Simulation summary

Task: estimate the r²SCAN result for Ge8S2Se5Te (Pm).
Answer: mean electron mass 0.26 electron masses

Q: What does LDA give for BaHf₂O₆Sr (R3m, no. 160)?
A: The mean electron mass is 0.46 electron masses.

Q: What does PBE+D3(BJ) give for P₂Pd₃S₈ (P3̄m1, no. 164) (biaxial ε∥ = -1%, (0001) plane)?
A: The mean electron mass is 1.06 electron masses.

Q: What does r²SCAN+rVV10 give for Al₂SSe (P6̄m2, no. 187)?
A: The mean electron mass is 0.51 electron masses.